ZnSiAsSb [R3m], -1% biaxial strain in the (0001) plane by GGA-PBE → density of states within about 0.2 eV of the Fermi energy 0.353 states/eV per atom, average Fermi velocity 4.396 10⁵ m/s, E_strained − E_unstrained 1.983 meV atom⁻¹, average in-plane stress (tensile positive) -1.085 GPa
monoclinic CoGe4NiPd2 [No. 6], [001] axis strained uniaxially by +1.5% by optB88-vdW → density of states within about 0.2 eV of the Fermi energy 0.315 states/eV per atom
hexagonal Se2TaTe2W [No. 187] by LDA → density of states within about 0.2 eV of the Fermi energy 0.492 states/eV per atom
tetragonal GeNiPtSi [No. 99] by GGA-PBE → density of states within about 0.2 eV of the Fermi energy 0.287 states/eV per atom, average Fermi velocity 5.968 10⁵ m/s
Ta3W4 [R3], +4.5% shear strain between [1-100] and [11-20] by GGA-PBE → density of states within about 0.2 eV of the Fermi energy 0.631 states/eV per atom, E_strained − E_unstrained 10.41 meV atom⁻¹, shear component of the stress tensor 4.547 GPa
SbNiTe3 [C2/m], at 4.5 GPa by rVV10 → density of states within about 0.2 eV of the Fermi energy 0.528 states/eV per atom
tetragonal AsAuLi2Te4 [No. 111], under biaxial strain of -1.6% in the (110) plane by revPBE → density of states within about 0.2 eV of the Fermi energy 0.374 states/eV per atom
hexagonal Au2CuLiSe2 [No. 187], at the lattice parameters of LiAg2CuSe2 by GGA-PBEsol (remark: doubtful) → density of states within about 0.2 eV of the Fermi energy 0.185 states/eV per atom
orthorhombic Ba2CdGeO5 [No. 25], at p = 12 GPa by revPBE → density of states within about 0.2 eV of the Fermi energy 0.166 states/eV per atom
tetragonal Al2Mo [No. 123], under biaxial strain of -1.5% in the (001) plane by LDA → density of states within about 0.2 eV of the Fermi energy 0.504 states/eV per atom, average Fermi velocity 4.420 10⁵ m/s
tetragonal CeCu2Ge2 [No. 139], under biaxial strain of +1.5% in the (001) plane by GGA-PBE (remark: doubtful) → density of states within about 0.2 eV of the Fermi energy 1.310 states/eV per atom, electron spin polarization in an energy window around EF 70.72 %
tetragonal Ba2CeMoO6 [No. 123] by LAK → density of states within about 0.2 eV of the Fermi energy 0.196 states/eV per atom
orthorhombic platinum silicide, sheared by +3.6% between the [100] and [001] axes by GGA-PBEsol → density of states within about 0.2 eV of the Fermi energy 0.226 states/eV per atom, E_strained − E_unstrained 5.807 meV atom⁻¹, shear component of the stress tensor 3.539 GPa
LaTiGe3 [P63/mmc] by GGA-PBEsol → density of states within about 0.2 eV of the Fermi energy 0.265 states/eV per atom
rhombohedral ordered Si2.5Ge0.5C2 [No. 160], at p = 2.5 GPa by GFN1-xTB (tight binding) → density of states within about 0.2 eV of the Fermi energy 0.165 states/eV per atom
trigonal BiFInN [No. 156], at the lattice parameters of AuBiNF by PBE+D3(BJ) → density of states within about 0.2 eV of the Fermi energy 0.186 states/eV per atom, average Fermi velocity 9.940 10⁵ m/s
orthorhombic CoMn2O3 [No. 71], under biaxial strain of -0.8% in the (001) plane by GGA-PBEsol → density of states within about 0.2 eV of the Fermi energy 0.554 states/eV per atom, electron spin polarization in an energy window around EF 5.66 %, largest local magnetic moment (spin contribution) 4.039 μ_B, E_strained − E_unstrained 0.913 meV atom⁻¹, average in-plane stress (tensile positive) -1.730 GPa
orthorhombic PdTi martensite by LDA → density of states within about 0.2 eV of the Fermi energy 1.230 states/eV per atom, average Fermi velocity 2.802 10⁵ m/s
PdCuIn [P3m1] by LDA → density of states within about 0.2 eV of the Fermi energy 0.354 states/eV per atom
tetragonal CoFe2Ni [No. 123] by revTPSS → density of states within about 0.2 eV of the Fermi energy 1.119 states/eV per atom, electron spin polarization in an energy window around EF -73.11 %, largest local magnetic moment (spin contribution) 2.744 μ_B
trigonal GaInNSb [No. 156] by r²SCAN → density of states within about 0.2 eV of the Fermi energy 0.164 states/eV per atom
Zr2Au2In [P4/mbm], on the lattice of Zr2Ni2In by GGA-PBE → density of states within about 0.2 eV of the Fermi energy 0.519 states/eV per atom
hexagonal close-packed rhodium by TPSS → density of states within about 0.2 eV of the Fermi energy 1.752 states/eV per atom
Li2MgMnPd4 [R-3m], -3.6% biaxial strain in the (0001) plane by GGA-PBEsol → density of states within about 0.2 eV of the Fermi energy 0.248 states/eV per atom, electron spin polarization in an energy window around EF -3.01 %, largest local magnetic moment (spin contribution) 3.757 μ_B, E_strained − E_unstrained 27.07 meV atom⁻¹, average in-plane stress (tensile positive) -8.721 GPa
monoclinic MoO4Ta [No. 6] by rev-vdW-DF2 → density of states within about 0.2 eV of the Fermi energy 0.310 states/eV per atom
TaNbC2 [P-6m2], -0.8% biaxial strain in the (0001) plane by PW91 → density of states within about 0.2 eV of the Fermi energy 0.821 states/eV per atom, average Fermi velocity 3.367 10⁵ m/s, E_strained − E_unstrained 3.191 meV atom⁻¹, average in-plane stress (tensile positive) -5.035 GPa
B11 TiAg [P4/nmm], -0.75% biaxial strain in the (001) plane by PW91 → density of states within about 0.2 eV of the Fermi energy 0.496 states/eV per atom, E_strained − E_unstrained 0.886 meV atom⁻¹, average in-plane stress (tensile positive) -1.015 GPa
TaNbVN3 [P-6], -1.5% biaxial strain in the (0001) plane by GGA-PBEsol (remark: doubtful: the k-mesh, or the interpolation on it, may be too coarse) → density of states within about 0.2 eV of the Fermi energy 0.218 states/eV per atom
monoclinic Co2GaLiO4 [No. 12], at p = 4 GPa by GGA-PBE (remark: doubtful) → density of states within about 0.2 eV of the Fermi energy 0.097 states/eV per atom
hexagonal PdPtSi [No. 189] by LDA → density of states within about 0.2 eV of the Fermi energy 0.177 states/eV per atom
monoclinic Al5Cu2NiRh2 [No. 12], [010] axis strained uniaxially by -1.6% by GGA-PBEsol → density of states within about 0.2 eV of the Fermi energy 0.310 states/eV per atom, E_strained − E_unstrained 2.459 meV atom⁻¹, uniaxial stress (tension positive) -3.527 GPa
rhombohedral Au3Pd3Sn2 [No. 166] by revTPSS → density of states within about 0.2 eV of the Fermi energy 0.391 states/eV per atom